Calculated properties

| formula | space group | case | method | remark | core-level Al 2p binding-energy shift (relative to the perfect crystal) [eV] |
|---|---|---|---|---|---|
| alpha-Al2O3 | R-3c, no. 167 | Cl-vacancy pair (ClO–VAl), charge -2, atom: Al with 5 O at 1.77 to 2.08 Å and 1 Cl at 2.25 Å, 2.2 Å from the defect | PBEsol ΔSCF on r²SCAN geometries | such values missed their lab check, which had only other elements | -0.76 |